## La$_6$NO$_5$ in C2/m, (010) face, t$_{film}$ = 5.4 Å
HSEsol results
work function φ: 2.62 eV

## intermetallic Au$_3$CuIn, film with its surfaces parallel to the (100) planes, ca. 8 Å thick, in the ordered crystal's own setting, outermost In sites occupied by Sn
LDA results
work function φ: 4.89 eV

## intermetallic Ag$_2$CuSn in Pmmn, (100) face, t$_{film}$ = 9.2 Å
r²SCAN results
work function φ: 4.54 eV

## nickel arsenide Ni$_2$As in Fm$\bar{3}$m, (111) face, t$_{film}$ = 15.6 Å
r²SCAN results
work function φ: 4.82 eV

## Rh2InSn in I4/mmm, (100) surface, 4.4 Å film
HSE06 results
work function φ: 4.53 eV

## intermetallic Ta$_3$WMn$_2$ in P4/mmm, (101) face, t$_{film}$ = 11.7 Å
PBEsol results
work function φ: 4.27 eV

## magnesium nickel phosphide MgNiP in P4/nmm, (100) face, t$_{film}$ = 7.5 Å
SCAN+rVV10 results
work function φ: 4.35 eV

## Sb$_2$S$_2$Te in R3m, nanosheet, 3 monolayers
r2SCAN+D3(BJ) results
remark: doubtful
work function φ: 3.98 eV

## Ni2Sn3, (0001) film, about 11 Å thick, with Pd for the outermost Ni
PBEsol results
work function φ: 4.07 eV

## intermetallic Pd$_2$Au$_3$In$_2$ in C2/m, (001) face, t$_{film}$ = 13.2 Å
vdW-DF-C09 results
work function φ: 4.54 eV

## rock-salt RuH, (110) face, t$_{film}$ = 8.4 Å
r²SCAN results
work function φ: 4.27 eV

## intermetallic Pt$_2$Ni$_3$ in I4/mmm, (101) face, t$_{film}$ = 10.6 Å
HSE06 results
work function φ: 4.69 eV

## Pt4NiAg in P4/mmm, (110) surface, 5.8 Å film
PBEsol+SOC results
remark: doubtful
work function φ: 5.34 eV

## intermetallic ZnInSn in F$\bar{4}$3m, (110) face, t$_{film}$ = 18.6 Å
PBEsol results
work function φ: 4.16 eV

## titanium niobium arsenide TiNb$_2$As in I$\bar{4}$, (110) face, t$_{film}$ = 14.4 Å
r²SCAN results
work function φ: 3.47 eV

## Sc$_3$As$_2$S, film with its surfaces parallel to the (10$\bar{1}$0) planes, ≈10-Å-thick layer, film plane {211} in the underlying cubic frame, outermost Sc exchanged for In
HSE06 results
work function φ: 4.87 eV